| formula | system | theory | remark | thermochemical reaction threshold ΔE(0 K) [eV] |
|---|---|---|---|---|
| the gas-phase ion-pair formation e⁻ + Mo(iPrCp)2 → Mo(iPrCp)⁺ (rearranged) + iPrCp⁻ + e⁻ | - | r2SCAN-D4//ωB97X-D3(BJ) | not checked against measurements | 9.21 |
| gas-phase dissociative electron attachment e⁻ + AsH(tBu) → AsH + tBu⁻ | - | r2SCAN-D4//ωB97X-D3(BJ) | not checked against measurements | 2.25 |
| gas-phase dissociative ionization e⁻ + RuMeF3 → RuF3⁺ + CH3 + 2 e⁻ | - | r2SCAN-D4//ωB97X-D3(BJ) | not checked against measurements; a ground state's spin is unsure | 12.47 |
| gas-phase reaction e + AlH(OH)2 → OH⁺ + AlH(OH) + 2e | - | B2GP-PLYP-D3(BJ)//ωB97X-D3(BJ) | not checked against measurements | 18.45 |
| gas-phase ion-pair formation e⁻ + Sn(O)Me2 → SnMe2⁺ + O⁻ + e⁻ | - | PBE0-D3(BJ)//ωB97X-D3(BJ) | not checked against measurements | 9.74 |
| the gas-phase dissociative electron attachment e⁻ + HNO3 → NO3 + H⁻ | parent molecule: nitric acid | PBE0-D3(BJ)//ωB97X-D3(BJ) | not checked against measurements | 3.58 |
| the gas-phase dissociative ionization e⁻ + FeCp(CO)2 → Fe(CO)2 + Cp⁺ + 2 e⁻ | - | PBE0-D3(BJ)//ωB97X-D3(BJ) | not checked against measurements | 12.08 |
| reaction HfCl3(NCO)(g) + e⁻ → HfCl2(NCO)⁺(g) + Cl(g) + 2e⁻ | - | ωB97M-V//ωB97X-D3(BJ) | not checked against measurements | 12.83 |
| the gas-phase dissociative ionization e⁻ + MoCl2(NCMe) → MoCl(NCMe) + Cl⁺ + 2 e⁻ | NCMe: acetonitrile | PBE0-D3(BJ)//ωB97X-D3(BJ) | not checked against measurements; a ground state's spin is unsure | 17.18 |
| dipolar dissociation (DD) channel e⁻ + BH2(SiH3) → H⁻ + [BH(SiH3)]⁺ + e⁻ (gas phase) | - | B2GP-PLYP-D3(BJ)//ωB97X-D3(BJ) | not checked against measurements | 11.22 |
| gas-phase ion-pair formation e⁻ + TaF5(PMe3) → TaF5⁻ + PMe3⁺ + e⁻ | - | PBE0-D3(BJ)//ωB97X-D3(BJ) | not checked against measurements | 7.76 |
| O⁺ fragment ion production via e⁻ + MoO2I → MoOI + O⁺ + 2e⁻ in the gas phase | - | CCSD(T)//ωB97X-D3(BJ) | not checked against measurements; a large triples correction | 19.85 |
| the gas-phase dissociative electron attachment e⁻ + RuOCl4 → RuOCl3 + Cl⁻ | - | CCSD(T)//ωB97X-D3(BJ) | not checked against measurements; some of this molecule's thresholds have a large triples correction | -1.89 |
| gas-phase dissociative ionization e⁻ + RhCp(PH3) → RhCp + PH3⁺ + 2 e⁻ | - | PBE0-D3(BJ)//ωB97X-D3(BJ) | not checked against measurements; a ground state's spin is unsure | 11.33 |
| gas-phase dissociative ionization e⁻ + AsH2(NEtMe) → AsH(NEtMe) + H⁺ + 2 e⁻ | - | CCSD(T)//ωB97X-D3(BJ) | not checked against measurements | 16.44 |
| gas-phase dissociative electron attachment e⁻ + Si(O)MeF → Si(O)Me⁻ + F | - | ωB97M-V//ωB97X-D3(BJ) | not checked against measurements | 4.51 |